DFT results

At the r2SCAN meta-GGA level, orthorhombic Cu-Au-Al compound CuAu6Al2 (Fmmm) shows an unscreened Drude plasma frequency ħω_p of 7.87 eV, a minimum unscreened plasma energy over polarizations of 7.76 eV, a localized surface plasmon resonance quality factor −ε1/ε2 at 633 nm of 1.5, a solar absorptance of an opaque sample of 22 %, a light transmittance τv of a 10 nm layer of 35 % and a hyperbolic spectral bandwidth Δ(ħω) of 0.00 eV. At the r2SCAN meta-GGA level, tetragonal Sr-Pd-Al-Sn compound Sr2Pd4AlSn3 (P-4m2) shows an unscreened Drude plasma frequency ħω_p of 4.90 eV, a minimum unscreened plasma energy over polarizations of 3.97 eV, a lowest plasmon energy of 12.06 eV, a localized surface plasmon resonance quality factor −ε1/ε2 at 633 nm of 0.90, a solar absorptance of an opaque sample of 32 % and a light transmittance τv of a 10 nm layer of 43 %.